Computed values

*SiBr2(CH3)2 → *SiBr(CH3)2 + *Br over W(110) / optB88-vdW//rev-vdW-DF2 (remark: the same calculation in rev-vdW-DF2 missed its lab check; the barrier may be too low, as DFT didn't follow the whole path) / energy barrier for the surface reaction from the adsorbed initial state 0.32 eV / energy of the activated complex relative to the reactant in the gas phase -0.63 eV
clean Co(0001) single-crystal surface, ordered monolayer of the phosphonic acid C12H27O3P (R-PO(OH)2 → RPO3H* + ½ H2, R = dodecyl), 3.81 molecules per nm², 1 per cell / optB88-vdW on rev-vdW-DF2 geometries (remark: not checked against measurements; uncertain by about 0.2 μB) / ΔM_spin of the FM slab upon adsorption 0.1 μB per molecule
silicon (111) with a full monolayer of CH3, one on each top-layer atom, etch step (*Si)3Si(CH3) + HF(g) + HF(g) → (*Si)2SiF(CH3) + *SiH + HF(g) (HF breaking the Si-Si back bond, with a second HF as the proton's relay), 1.15 nm² cell / r²SCAN+rVV10 (remark: not checked against measurements; a better way to the gas may need less) / desorption energy E_des of the volatile product 0.35 eV
the reaction CH3CH2OH* → CH3CHOH* + H* on Rh(111) precovered with 6.0 Cl per nm², 1.01 nm² cell / rev-vdW-DF2 / r(C···H) of the scissile bond in the transition structure 1.58 angstrom / magnitude of the TS imaginary frequency with the slab atoms held fixed 860 cm-1 / net Bader charge of the adsorbate at the transition state 0.11 e / ZPE correction to the forward barrier -0.18 eV
gas-phase reaction RuHCl2 → RuCl + HCl / ωB97M(2)//PBE0-D3(BJ) (remark: not checked against measurements; spin-orbit coupling is treated only roughly) / enthalpy change of the reaction at 298 K 199.6 kJ/mol
aqueous GeH2(SiH3)-SiH3 + HF2⁻ reaction (Ge–Si cleavage, SiGe cluster model), 3 further explicit waters, etchant at 1 mol/L, direct path with no adduct / ωB97M-V/SMD//B3LYP-D4 (remark: this method missed its lab check; ωB97M-V's barriers for Ge and SiGe are far above those from measured etch rates) / Gibbs free energy of activation ΔG‡ at 25 °C for the greatest climb from the reactants or any previously reached minimum 159.7 kJ/mol / log₁₀(k_TST/s⁻¹) per bond (25 °C, [etchant] = 1 M) -15.2 / log k_2 (Eyring, per bond, k_2 in M⁻¹ s⁻¹, 25 °C, infinite dilution) -15.2
the aqueous conversion of [CdF(H2O)5]⁺ (octahedral, singlet) to [CdF(H2O)6]⁺ (pentagonal bipyramidal, singlet), balanced by liquid water / r²SCAN-D4/SMD//B3LYP-D4 with no outer waters (remark: not checked against measurements) / standard Gibbs energy change (ΔG°, 25 °C) 17.2 kJ/mol
heavily antimony-doped 3C-SiC (F-43m, doping concentration 3.0×10²¹ cm⁻³, 6.25% C-site substitution), periodic array of neutral dopants, at the undoped r2SCAN lattice, no spin-orbit coupling / HSE06 on r²SCAN geometries (remark: not checked against measurements) / electron Fermi energy (E_F − E_c) from the unperturbed host band structure at the same carrier concentration 0.983 eV / rigid-band density of states at the Fermi level of the undoped host at the same electron concentration 5.4e+21 per eV per cm³
SnO2 (P42/mnm) with Mo on 2.08% of the Sn sites (5.7×10²⁰ cm⁻³), periodic array of neutral dopants, at the undoped r2SCAN lattice, no spin-orbit coupling / TASK on r²SCAN geometries (remark: not checked against measurements) / ΔE_VBM (doped minus undoped, host cores aligned) 0.002 eV / Bloch spectral weight of the VB edge 100 % / Mo character at the top of the valence band 0.0 % / minority-minus-majority spin splitting of the valence band maximum (VBM) -0.001 eV / ΔE_CBM (doped minus undoped, host cores aligned) 0.072 eV / Bloch character retained by the conduction band edge 98 %
Mo-for-Ta substitution in amorphous Ru50Ta50, mean over sites / PBEsol on r²SCAN geometries (remark: the same calculation in r2SCAN missed its lab check; a learned potential made the glass; only 2 sites gave a value; sites were chosen for an easy hop of the host's atom) / activation energy of the vacancy hop relative to that of Ta itself (difference in barriers minus vacancy binding) 0.29 eV
gas-phase reaction CH3NCCH2 → CH2CN + CH3 / r²SCAN-D4//PBE0-D3(BJ) / molar reaction enthalpy at 298 K 202.2 kJ/mol
an O vacancy near the interface of HfO2 on Si(001), 0.3 Å into the amorphous HfO2 from interface 1, the upper (001) face of Si against HfO2, total charge 0, reaction: among the atoms of the O vacancy + H2, a step that breaks Si-H, Si-H and O-Hf and forms Si-H and Si-H / RPBE (remark: one path at one site in one model; a more direct path may be much lower; not checked against measurements) / ΔE‡ (forward) 0.91 eV / reverse activation energy 0.60 eV
CoH(PF3)2* dissociation to Co(PF3)2* + H* on the CoSi(100) surface exposing both Co and Si / RPBE//rev-vdW-DF2 / energy barrier for the surface reaction from the adsorbed initial state 0.44 eV
gaseous GeBr2I, name: dibromoiodogermyl radical / B2GP-PLYP-D3(BJ)//ωB97X-D3(BJ) (remark: not checked against measurements; probably a little low, as the bonds to iodine come out too short) / vertical electron affinity EA_v 2.94 eV / vertical photodetachment energy of the anion 4.16 eV
beta-Si3N4 (0001) with 6.0 OH and 6.0 NH groups per nm², MoOF4 adsorbed, 1.50 nm² cell, gas at 10 Pa / transition-state theory on HSE06-D3(BJ)//r²SCAN+rVV10 (remark: not checked against measurements; includes a surface proton's move; the slab has a lower form) / log₁₀ of the equilibrium fractional surface coverage of the undissociated molecule at 250 °C, reactions excluded -2.8
ZnInGaO4 (space group R3m), Ir on Ga's site / DD-RSH-CAM / d_NN(Ir–O) at q = +4 1.76 angstrom / Ir off-site displacement, q = +4 0.00 angstrom / d_NN(Ir–O) at q = +3 1.83 angstrom / Ir off-site displacement, q = +3 0.10 angstrom / d_NN(Ir–O) at q = +2 1.87 angstrom / Ir off-site displacement, q = +2 0.01 angstrom
Al/Co-terminated CoAl(110) with one Co atom 0.2 Å below the surface replaced by Zn / r²SCAN+rVV10 on rescaled rev-vdW-DF2 geometries (remark: the same calculation in rev-vdW-DF2 missed its lab check on pure metals; the slab may have a lower magnetic state) / E_f(Zn_Co) vs. solid Zn and FM bulk Co -0.21 eV / segregation energy ΔE_seg referenced to a like site 4.1 Å beneath the surface (negative values favour this site) -1.89 eV
monoclinic (P21/c) HfO2 with Al on 12.5% of the cation sites and compensating vacancies on 3.12% of the O sites, with the dopants clustered on neighbouring sites, stress-free, Hf28Al4O62 cell / r²SCAN+rVV10 (remark: not checked against measurements) / isotropic aggregate bulk modulus, (K_V + K_R)/2 197 GPa / polycrystalline shear modulus in the Hill approximation 92 GPa
H2O/α-cristobalite SiO2(101) with 4.9 Si–H nm⁻², coverage 0.61 per nm², intact / r²SCAN+rVV10 (remark: not checked against measurements) / E_slab+ads − E_slab − E_ads,free -0.28 eV
a-TiO2 (4.1 OH/nm²), reaction [C2H5O]* + Hf(NMe2)4 → NMe2* + [C2H5O]Hf(NMe2)3 (Hf(NMe2)4 = tetrakis(dimethylamido)hafnium) at a full inhibitor layer of ethanol (bound by EtOH + OH* → C2H5O* + H2O; 4.1 per nm²), less one molecule per cell,, 1.46 nm² cell, gas at 10 Pa / transition-state theory on r²SCAN+rVV10 (remark: not checked against measurements; a higher saddle may lie on the way; no saddle was found; one patch of a glass that a learned potential made; the products lie above the transition state; with estimated vibrations) / log10 of the reactive sticking coefficient at 250 °C -1.1
t-phase Hf0.5Zr0.5O2 (P42/nmc) with 3.12% Ba (cation-site basis) and 1.56% compensating O vacancies (O-site basis), clamped to the polar phase's (111) plane at -3% biaxial strain, in its own lowest orientation, one quasi-random Zr16Hf15BaO63 cell / DFT-PBEsol (remark: not checked against measurements; the tetragonal cell is distorted, and is tetragonal only on average) / smallest of the three pseudocubic lattice parameters 5.142 angstrom / intermediate pseudo-cubic cell parameter 5.153 angstrom / longest cell edge in the pseudocubic setting 5.249 angstrom
NiAl(110) (clean surface), Al atom (bonded to H and N, and to 2 Ni of the surface) of intact adsorbed AlH3(NMe3), coverage 1.08 per nm² / RPBE ΔSCF on r²SCAN+rVV10 geometries (remark: its lab check passed, but had no case like this; its calibration, in a metal, may not carry over) / aluminum 2p3/2 electron binding energy below the Fermi level after calibration against a single experimental peak 73.26 eV
polar o-Hf0.5Zr0.5O2 with 6.25% of the cations replaced by Ge, (001) film at +2% biaxial strain, one quasi-random Hf15Zr15Ge2O64 cell, uniform polarization reversal through the tetragonal structure / DFT (LDA) (remark: not checked against measurements; the tetragonal structure is distorted) / polarization reversal barrier 15.5 meV per formula unit / energy offset of the reversed-polarization state from the starting state, without dopant migration 7.6 meV per formula unit / half of the polarisation reversal 2P_s along the c-axis 41.6 μC/cm²
gaseous MoOCl(NH2), name: amidochlorooxomolybdenum / ωB97M-V//ωB97X-D3(BJ) (remark: not checked against measurements) / vertical photodetachment energy of the anion 1.66 eV